First-principles data

| Compound | Space group | System | Theory | Result |
|---|---|---|---|---|
| η-W3Ni3C | - | - | r2SCAN | density 14.75 g/cc; decomposition energy (negative if stable) 74 meV/atom; cohesion energy 6.51 eV/atom; density of states at the Fermi level 0.85 per eV per atom |
| MgMoS4 | P-42m | - | vdW-DF3-opt2 | density 2.71 g/cc; decomposition energy (negative if stable) 375 meV/atom |
| Ti5HgB8 | P-6m2 | - | r2SCAN | density 6.25 g/cc; decomposition energy (negative if stable) 7 meV/atom; cohesion energy 6.21 eV/atom; density of states at the Fermi level 0.16 per eV per atom |
| LaSiO3 | P21/c | no spin | r2SCAN | density 4.03 g/cc; cohesion energy 6.57 eV/atom |
| SrCaMgSi2O7 | Cmm2 | - | r2SCAN | density 3.35 g/cc; decomposition energy (negative if stable) 12 meV/atom; cohesion energy 6.13 eV/atom |
| LiSbTe2 | P-3m1 | - | r²SCAN+rVV10 | density 5.65 g/cc; decomposition energy (negative if stable) 27 meV/atom; cohesion energy 2.85 eV/atom |
| CuHg2InS4 | Pmn21 | - | r2SCAN | density 6.26 g/cc; decomposition energy (negative if stable) 16 meV/atom; cohesion energy 2.79 eV/atom |
| Li2MgNi | F-43m | - | r2SCAN | density 2.71 g/cc; decomposition energy (negative if stable) 132 meV/atom; cohesion energy 2.32 eV/atom; density of states at the Fermi level 0.37 per eV per atom |
| Hg5Cd11P32 | P1 | - | r²SCAN+rVV10 | density 4.87 g/cc; decomposition energy (negative if stable) 17 meV/atom; cohesion energy 2.87 eV/atom |
| Cd3(BO3)N | R3m | - | r2SCAN | density 6.78 g/cc; decomposition energy (negative if stable) 152 meV/atom; cohesion energy 4.01 eV/atom |
| VCrP | P-62m | - | PBEsol | density 6.39 g/cc; decomposition energy (negative if stable) -51 meV/atom; density of states at the Fermi level 0.90 per eV per atom |
| Th4Te5 | I4/m | - | r2SCAN | density 8.61 g/cc; decomposition energy (negative if stable) 25 meV/atom; cohesion energy 5.21 eV/atom; density of states at the Fermi level 0.76 per eV per atom |